We ran Meep, on r²SCAN+rVV10 on La3Sb2Te (space group Immm) and found that its wire-grid polarizer extinction ratio at 248 nm is 34.2 dB and its TM transmittance of the wire-grid polarizer at 248 nm is 44 %. When monoclinic AgNpSe₂ (space group P2₁/c) is calculated with an independent-particle absorption spectrum (r²SCAN, shifted to HSE06's gap), the calculated blueshift of the optical absorption onset from the electronic band gap is 0.38 eV, the birefringence at 589 nm is 0.414 and the 589 nm refractive index is 3.66. When CaSc2Te4 (space group C2/m) is calculated with r²SCAN+rVV10, the B0 is 35 GPa. When a (0001)-oriented trigonal NaInP₂Se₆ surface (space group P3̄1c) is calculated with DFT-r2SCAN, the surface energy is 0.03 J m-2. When orthorhombic Mg₃CdS₄ (space group Pmn2₁) is calculated with DD-r²SCANH with spin-orbit coupling, the minimum direct energy gap less the fundamental gap with the dielectric-dependent hybrid DD-r²SCANH is 0.00 eV. We ran isotropic Eliashberg theory in r²SCAN on Ti3AlC2 (space group P63/mmc) and found that its isotropic Eliashberg Tc is 0.0 K. We ran the Boltzmann equation for a metal (on r²SCAN's electron-phonon coupling, with PBEsol's spin-orbit correction) on monoclinic PdTe₅ (space group P2/m) and found that its electron λ_mfp (300 K, r2SCAN, any SOC correction applied) is 4.7 nm, its ρph(300 K) is 53.22 micro-ohm cm, its r2SCAN square-wire resistivity ρ (w = 8 nm, T = 300 K, any SOC correction included) is 58.4 micro-ohm cm, its Drude momentum relaxation time of electrons at 300 K in r2SCAN, with any spin-orbit coupling correction included is 6.3 fs, its maximum-to-minimum directional resistivity ratio from r2SCAN with any spin-orbit coupling correction is 5.19 and its minimum over directions of the phonon-limited resistivity ρ at 300 K (r2SCAN, with SOC correction if any) is 38.85 micro-ohm cm. We ran DFT-r2SCAN on a (311)-oriented delta-tantalum(III) nitride surface (remark: perhaps lowered by a distortion) and found that its surface energy is 1.20 J m-2.